Computed values

Ag1 Cu1 Ga2 S2 Se2 (P1, No. 1), at the lattice parameters of CuAgIn2S2Se2 / DFT-HSE06 / calculated smallest direct gap 1.246 eV
Ga1 S1 Se1 (Pmna, No. 53) / DFT-PBEsol (remark: doubtful: it relaxed to a cell whose proportions differ from the given one's by over 8%) / vt (polycrystal) 1.941 km/s / θD from the mean sound velocity 226.3 K